DFT results

## CaYAgSSe2 (space group Cmcm)
DFT (LDA) results
remark: doubtful: it includes the strain energy of another functional's geometry
formation energy: -1.6 eV per atom

## Pt2Cu3 (space group R-3m)
optB88-vdW results
remark: doubtful: it includes the strain energy of another functional's geometry
formation energy: -0.1 eV per atom

## In3Al2P4Sb (space group R3m)
DFT-r2SCAN results
formation energy: -0.4 eV per atom

## Th4N4I3Br (space group I4mm)
r²SCAN+SOC results
formation energy: -2.2 eV per atom

## BiGaSeTe2 (space group R-3m)
r²SCAN+rVV10 results
formation energy: -0.3 eV per atom

## Zn4SSe2Te (space group P-4m2)
r²SCAN+D4 results
formation energy: -0.8 eV per atom

## Pt2SSe2Te (space group P3m1)
optB86b-vdW results
formation energy: -0.4 eV per atom

## HfAgSn2 (space group P4/mmm)
rMS-RPBEl results
formation energy: -0.2 eV per atom

## Ta2Ti4CN2 (space group C2)
DFT-PBEsol results
formation energy: -1.1 eV per atom

## CdZn3Te3Se (space group Pmm2)
MACE-MPA-0 (machine-learned potential) results
formation energy: -0.5 eV per atom

## Sc2Te (space group P-3m1)
DFT-HSE06 results
remark: doubtful: it includes the strain energy of another functional's geometry
formation energy: -0.7 eV per atom

## SrScInO4 (space group Cmc21)
SevenNet-l3i5 (machine-learned potential) results
formation energy: -2.6 eV per atom

## Rb2SnH6 (space group Fm-3m)
AM05 results
remark: doubtful: it includes the strain energy of another functional's geometry
formation energy: -0.1 eV per atom

## In2Al2NAs3 (space group P-4m2)
PBEsol+D3(BJ)-ATM results
formation energy: -0.1 eV per atom

## YHfB4 (space group Immm)
DFT-r2SCAN results
formation energy: -0.8 eV per atom

## K2InBr5 (space group C2)
DFT-PBEsol results
formation energy: -1.4 eV per atom

## Na3Ag2AuCl6 (space group C2/m)
DFT-PBEsol results
formation energy: -1.0 eV per atom

## Y3RuAl3Sn2 (space group P-62m)
DFT-HSE06 results
remark: doubtful: it includes the strain energy of another functional's geometry
formation energy: -0.8 eV per atom

## Rb2SrSnTe4 (space group I-42m)
PET-MAD-S 1.6 (machine-learned potential) results
formation energy: -1.1 eV per atom

## Zn4HgSeTe4 (space group I-4)
MACE-MPA-0 (machine-learned potential) results
formation energy: -0.5 eV per atom

## Li2ZnGeTe4 (space group I-4)
PET-OMat-S (machine-learned potential) results
formation energy: -0.5 eV per atom

## K2CoF2Br2 (space group C2/m)
DFT-HSE06 results
formation energy: -2.2 eV per atom

## MgHg3Te4 (space group P-43m)
PET-MAD-S 1.6 (machine-learned potential) results
formation energy: -0.4 eV per atom

## CaAgCuSi2 (space group I-4m2)
r²SCAN+SOC results
formation energy: -0.3 eV per atom